Simulation summary

According to PBEsol, GaBAl2N4 (Pm) has an effective mass of electrons of 0.34 m_0.
At the optB88-vdW level, the (010) surface of TiIrSi2 (Pmc21) (9.3 Å film) shows a density of electronic states g(E) within roughly 0.2 eV on either side of the Fermi level of 0.691 states/eV per atom.
In the lab, TiSi2 (Fddd) shows a work function of 3.95 eV. At the PW91 level, a (1 0 0) slab of C54 TiSi2 (Fddd) (3.6 Å slab) shows a work function of 3.92 eV.
According to PET-OMAD-S (machine-learned potential), monoclinic Ge4Se3S (Pm) (remark: doubtful: it includes the strain energy of another functional's geometry) has a mixing energy relative to GeSe and GeS in the Pnma structure of 4.220 meV per atom.
At the PBEsol level, a (001) film of Co (about 10 Å thick, with Pt for the outermost Co) shows a calculated band gap of 0.00 eV.
According to LDA, a sheet of Sn2Se3S has a valence band maximum below the vacuum level of 6.23 eV.
According to LDA, CsCl-type YCu has an atomic volume of 19.4 Å³/atom.
At the LDA level, a (10-11) slab of hexagonal-diamond Ge (P63/mmc) (hydrogen-terminated film, 14.0 Å thick) shows an electron affinity (EA) of 3.49 eV.
At the PW91 level, the (10-10) surface of Hf2CN (R-3m) (5.5 Å film) (remark: doubtful: it includes the strain energy of another functional's geometry) shows a surface energy σ of 3.45 J/m².
At the PBEsol level, the (100) surface of PtPdSi2 (Pmn21) (5.3 Å film) shows a work function of 4.77 eV.
At the LDA level, a (1 1 0) slab of cubic InN (F-43m) (10.6 Å slab) shows a valence band maximum below the vacuum level of 5.48 eV.
At the PBE level, a sheet of HfZrSnSe6 (P312) (2 layers) shows a valence band maximum below the vacuum level of 5.71 eV.